DFT results

Hg₄Te₃Se in P4̄3m, No. 215 | DFT-PBE | bulk modulus B 35 GPa
WGeSi in Cmcm, No. 63 | DFT-PBE | bulk modulus B 195 GPa
Au | WC | bulk modulus B 193 GPa; vs experimental value: bulk modulus 171 GPa
Li₂TaNbO₆ in R3, No. 146 | PET-OMAD-S (machine-learned potential) | bulk modulus B 86 GPa
MgSiO₃ in C2/m, No. 12 | MACE-MPA-0 (machine-learned potential) | bulk modulus B 124 GPa; vs experimental value: MgSiO3 (bridgmanite, Pnma): bulk modulus 246.4 GPa (adiabatic)
Mg3AsP in Cmme | SevenNet-0 (machine-learned potential) | bulk modulus B 54 GPa
In₄AsN₂Sb in Pmm2, No. 25 | PET-MAD-S 1.6 (machine-learned potential) | bulk modulus B 79 GPa
In₂GaPAs₂ in Cm, No. 8 | PET-MAD-S 1.6 (machine-learned potential) | bulk modulus B 61 GPa
Ta3Nb2VAsP5 in Cm | MACE-MPA-0 (machine-learned potential) | bulk modulus B 201 GPa
GaAl2B5N8 in Pm | DFT-PBEsol | bulk modulus B 276 GPa
Co₁₀AgPd₃ in Pm, No. 6 | MACE-MPA-0 (machine-learned potential) | bulk modulus B 175 GPa
Fe₂Co₂PtNi in Amm2, No. 38 | PET-OMat-S (machine-learned potential) | bulk modulus B 167 GPa